DFT-r2SCAN run on HfTi3C4 (Pm-3m, No. 221) (remark: doubtful: it includes the strain energy of another functional's geometry) finished: mixing energy relative to TiC and HfC in the Fm-3m structure = 51.02 meV/atom
DFT-r2SCAN run on HfTiC2 (P4/mmm, No. 123) (remark: doubtful: it includes the strain energy of another functional's geometry) finished: mixing energy relative to TiC and HfC in the Fm-3m structure = 62.63 meV/atom